Computed values

rhombohedral ordered CdSe0.2S0.8 (R3m) | HSE06+D3 | calculated E_gap 1.8 eV
FeGaB (Cmcm) | r2SCAN | theoretical density 7.35 g/cm^3 | decomposition energy ΔEd (compound minus competing phases) 178 meV/atom | cohesive energy (E_coh) 4.56 eV atom⁻¹ | Fermi-level density of states 0.25 per eV per atom
tetragonal Nb14Zr2Ba3K2O23F2 (I4/mmm), (001) slab | r2SCAN | E_surf 0.2 J m-2
rhombohedral nickel manganese oxide (NiMnO3) (R3c) | r2SCAN+U | theoretical density 5.72 g/cm^3 | decomposition energy ΔEd (compound minus competing phases) 72 meV/atom
rock-salt MgSe (Fm-3m) | r2SCAN+rVV10 | mean atomic volume 20 Å³ per atom
tetragonal calcium nickel germanide (CaNi4Ge2) (I4/mcm) | r2SCAN | formation energy from the elements -0.4 eV atom⁻¹
orthorhombic intermetallic PdBi (Cmc21) | r2SCAN | theoretical density 12.21 g/cm^3 | decomposition energy ΔEd (compound minus competing phases) 42 meV/atom | cohesive energy (E_coh) 3.45 eV atom⁻¹ | Fermi-level density of states 0.41 per eV per atom [observed: PdBi (sobolevskite, P63/mmc): density 11.88 g/cm³ (X-ray density)]
orthorhombic yttrium hafnium nitride (Y2HfN3) (Immm) | r2SCAN | net spin moment 0.0 μ_B/atom